Computed values

Calculations on NaTlCa2F8 [Pmmm] with r2SCAN meta-GGA yield a heat of formation of -3.3 eV atom⁻¹. With r2SCAN meta-GGA, we obtain for VRuIrAl [F-43m] a heat of formation of -0.7 eV atom⁻¹.